Calculated properties

RPBE//r²SCAN+rVV10 predicts that gold (111) surface, bare before adsorption, with 10.3 × 10¹⁴ F atoms/cm² adsorbed (in-plane supercell area: 0.87 nm2) (remark: a rebuilt layer, which a real surface needn't reach; r2SCAN+rVV10 missed its lab check on level shifts) has a φ of 6.45 eV and a modification-induced work function change, ΔΦ of 1.46 eV.
DFT (r2SCAN) gives a freestanding 1.14-nm-thick (110)-oriented thin film of copper (Cu) [Fm3̄m] (9 atomic layers thick, top surface covered by an ordered oxygen overlayer at 5.5 atoms nm⁻²) (remark: this method missed its lab check on elements' work functions) an average work function of the top and bottom surfaces of 4.96 eV.
DFT (r2SCAN) predicts that a freestanding 1.28-nm-thick (100)-oriented thin film of nickel monosilicide (NiSi) [Pnma] (atomic layers: 20, termination: Si on Ni (both surfaces), as-cut outer layer spacing: 0.87 Å, adsorbate: H (ordered, top surface), coverage: 5.4 atoms/nm²) (remark: this method missed its lab check on elements' work functions) has an average work function of the top and bottom surfaces of 4.93 eV.
r²SCAN+rVV10 predicts that silver (111) surface, bare before adsorption, with 10.4 × 10¹⁴ O atoms/cm² adsorbed (in-plane supercell area: 0.86 nm2) (remark: a rebuilt layer, which a real surface needn't reach; this method missed its lab check on level shifts) has a φ of 5.11 eV and a modification-induced work function change, ΔΦ of 0.61 eV.